Computed values

- hafnium(IV) carbide (HfC) [No. 225], fully relaxed (001)[110] shear deformation: DFT-PBEsol Cauchy shear stress at 21% shear strain 29.0 GPa, Cauchy shear stress at 24.5% shear strain 30.5 GPa, Cauchy shear stress at 28% shear strain 30.7 GPa, Cauchy shear stress at 31.5% shear strain 29.8 GPa
- AlN [P63mc], ordered alloy with B on 1 of 4 Al sites, wurtzite structure, neutral Al3BN4 cell of symmetry Cm, B fills whole (0001) planes, in shear on (10-10) along [-12-10], other stresses relaxed: DFT (r2SCAN) (remark: the cell distorts with no load, and only one orientation of that was followed; B has broken a bond, so the cell is no longer wurtzite) Cauchy shear stress at 1.4% shear strain 1.34 GPa, Cauchy shear stress at 3.5% shear strain 3.30 GPa, Cauchy shear stress at 7% shear strain 6.34 GPa, Cauchy shear stress at 10.5% shear strain 8.92 GPa, Cauchy shear stress at 14% shear strain 10.9 GPa, Cauchy shear stress at 17.5% shear strain 12.1 GPa
- nickel monoaluminide (NiAl) [No. 221], fully relaxed (110)[1-10] shear deformation: DFT (r2SCAN) Cauchy shear stress at 1.4% shear strain 0.59 GPa, Cauchy shear stress at 3.5% shear strain 1.42 GPa, Cauchy shear stress at 7% shear strain 2.69 GPa, Cauchy shear stress at 10.5% shear strain 3.87 GPa, Cauchy shear stress at 14% shear strain 4.84 GPa, Cauchy shear stress at 17.5% shear strain 5.67 GPa
- cobalt metal (Co) [No. 194], constant hydrostatic P = −2 GPa, (0001)[1-100] shear, other σ_ij relaxed, stress and strain referenced to the state under P alone: DFT (r2SCAN) Cauchy shear stress at 1.4% shear strain 1.24 GPa, Cauchy shear stress at 2.4% shear strain 1.45 GPa, Cauchy shear stress at 3.5% shear strain 1.97 GPa, Cauchy shear stress at 5.2% shear strain 2.78 GPa, Cauchy shear stress at 6.1% shear strain 3.10 GPa, Cauchy shear stress at 7% shear strain 3.36 GPa
- PtAl2 [Fm-3m], fluorite-type structure, in shear on (001) along [110], other stresses relaxed: RPBE (remark: past the first instability in r2SCAN) Cauchy shear stress at 10.5% shear strain 4.36 GPa, Cauchy shear stress at 14% shear strain 5.56 GPa, Cauchy shear stress at 17.5% shear strain 6.43 GPa, Cauchy shear stress at 21% shear strain 6.90 GPa, Cauchy shear stress at 24.5% shear strain 7.61 GPa, Cauchy shear stress at 28% shear strain 8.34 GPa
- platinum (Pt) [No. 225], fully relaxed (110)[1-10] shear deformation: RPBE (remark: sensitive to the electronic smearing) Cauchy shear stress at 1.4% shear strain 0.55 GPa, Cauchy shear stress at 3.5% shear strain 1.35 GPa
- ruthenia (RuO2) [No. 136], rutile type, shear system (110)[001], other stress components held at zero: DFT-PBEsol Cauchy shear stress at 1.4% shear strain 1.62 GPa, Cauchy shear stress at 3.5% shear strain 4.05 GPa, Cauchy shear stress at 7% shear strain 8.08 GPa, Cauchy shear stress at 10.5% shear strain 12.1 GPa, Cauchy shear stress at 14% shear strain 16.0 GPa, Cauchy shear stress at 17.5% shear strain 19.8 GPa
- elemental silicon (Si) [No. 194], hexagonal-diamond structure, in shear on (0001) along [2-1-10], other stresses relaxed: RPBE Cauchy shear stress at 21% shear strain 8.39 GPa, Cauchy shear stress at 24.5% shear strain 8.63 GPa, Cauchy shear stress at 28% shear strain 8.30 GPa